compound  symmetry  system  method  remark  result
rock-salt SnAs  Fm$\bar{3}$m, cubic  -  r2SCAN  -  computed band-gap energy 0.00 eV
hexagonal BaAl2O4  P63  (0001) surface, ending in 4 Al over 3 O, from the bulk band edges  r2SCAN  -  electron affinity χ 1.87 eV
chalcopyrite MgGeSb$_{2}$  -  Sb-site O (OSb), in the growth that favours it most  r2SCAN+rVV10 with HSE06 band edges  -  defect formation energy E^f for a mid-gap Fermi level 2.69 eV
monoclinic Cu$_{4}$FeGe$_{2}$S$_{7}$(100) surface  C2, monoclinic  terminated by CuS over CuS and GeS  r2SCAN  -  local magnetic moment of the topmost Fe atoms 3.21 Bohr magnetons
Ga$_{0.633}$In$_{0.367}$N  P6$_{3}$mc, hexagonal  disordered solid solution  r2SCAN  -  average In–N nearest-neighbor distance 2.13 angstrom; average Ga–N nearest-neighbor distance 1.97 angstrom
delafossite CuScO$_{2}$  R$\bar{3}$m, rhombohedral  O vacancy (VO), in the growth that favours it most  r2SCAN with HSE06 band edges  further charges may be stable  defect formation energy E^f for a mid-gap Fermi level 4.07 eV
ZrSe$_{1.519}$Te$_{0.481}$  P$\bar{3}$m1, trigonal  disordered solid solution  HSE06  -  computed band-gap energy 0.63 eV
tetragonal FeIn(AsO$_{4}$)$_{2}$(101) surface  I$\bar{4}$m2, tetragonal  terminated by Fe over 2 O, from the bulk band edges  HSE06  -  electron affinity χ 4.92 eV
monoclinic CaMoO$_{3}$(100) surface  P2$_{1}$/c, monoclinic  terminated by O over Mo and O, from the bulk band edges  r2SCAN+U  -  valence band maximum below the vacuum level 4.23 eV
LiNbO3-type ZnSnO$_{3}$  R3c, rhombohedral  O-site N (NO), in the growth that favours it most  r2SCAN with HSE06 band edges  -  defect formation energy E^f for a mid-gap Fermi level 2.78 eV
AlSiP3  Pnma  Al vacancy, in the growth that favours it most  r2SCAN with HSE06 band edges  further charges may be stable  E$_{form}$ at the VBM (q = 0) 3.15 eV; E$_{form}$ at the VBM (q = -1) 3.17 eV; E$_{form}$ at the VBM (q = -2) 3.46 eV; E$_{form}$ at the VBM (q = -3) 4.05 eV
Mg2CrIr5B2  P4/mbm  (100) surface, ending in B over Ir  r2SCAN  -  workfunction 5.04 eV